Computed values

We ran DFT-r2SCAN on orthorhombic Zr2CoNi3Ge3 (space group No. 38) (-1% biaxial strain in the (001) plane) and found that its a-axis lattice constant is 3.889 Å, its b-axis lattice constant is 9.891 Å, its unit cell dimension c is 6.543 Å, its ρ_calc is 8.385 g/cm3, its mean NN distance is 2.454 Å and its minimum first-shell coordination distance d_min of Ni is 2.343 Å. We ran DFT-r2SCAN on tetragonal SrPd2SnP (space group No. 107) (+2.4% biaxial strain in the (001) plane) and found that its a-axis lattice constant is 4.561 Å, its unit cell dimension c is 10.12 Å, its ρ_calc is 7.097 g/cm3, its mean NN distance is 2.679 Å, its minimum first-shell coordination distance d_min of Sn is 2.643 Å and its longest Sn–neighbour distance in the first coordination sphere is 2.694 Å. When orthorhombic MnBi2Ta2O9 (space group No. 36) is calculated with PBE+U, the a-axis lattice constant is 25.39 Å, the b-axis lattice constant is 5.393 Å and the unit cell dimension c is 5.492 Å. We ran DFT-r2SCAN on IrGe4 (space group P3121) (-1.5% biaxial strain in the (0001) plane) and found that its a-axis lattice constant is 6.142 Å, its unit cell dimension c is 7.875 Å, its ρ_calc is 9.349 g/cm3, its mean NN distance is 2.536 Å, its minimum first-shell coordination distance d_min of Ir is 2.518 Å and its longest Ir–neighbour distance in the first coordination sphere is 2.580 Å. Experiment gives unstrained IrGe4 (hexagonal, P3121) a = 6.211, c = 7.77 Å.